Task: estimate the optB88-vdW//r2SCAN+rVV10 result for an inhibitor layer of diethyl disulfide (bound by Et2S2 → 2 C2H5S*) on clean W(110) (lateral cell area: 1.48 nm²) (remark: r2SCAN+rVV10 missed its lab check on layers' densities and losses).
Answer: reaction energy per added molecule (from 0 to 0.7 per nm²) -4.94 eV, reaction energy per added molecule (from 0.7 to 1.3 per nm²) -4.90 eV, reaction energy per added molecule (from 1.3 to 2 per nm²) -4.88 eV, reaction energy per added molecule (from 2 to 2.7 per nm²) -3.82 eV and reaction energy per added molecule (from 2.7 to 3.4 per nm²) -2.63 eV

Q: What does rev-vdW-DF2//r2SCAN+rVV10 give for an inhibitor layer of butanethiol (bound by BuSH + NH2* → C4H9S* + NH3) on NH2-functionalized α-cristobalite SiO2(101) (4.9 groups nm⁻²) (lateral cell area: 1.63 nm²) (remark: r2SCAN+rVV10 missed its lab check on layers' densities and losses; the slab has a lower form; this layer may not form)?
A: The reaction energy per added molecule (from 0 to 0.6 per nm²) is -0.19 eV, the reaction energy per added molecule (from 0.6 to 1.2 per nm²) is -0.21 eV, the reaction energy per added molecule (from 1.2 to 1.8 per nm²) is -0.26 eV, the reaction energy per added molecule (from 1.8 to 2.5 per nm²) is -0.11 eV, the reaction energy per added molecule (from 2.5 to 3.1 per nm²) is -0.28 eV and the reaction energy per added molecule (from 3.1 to 3.7 per nm²) is -0.27 eV.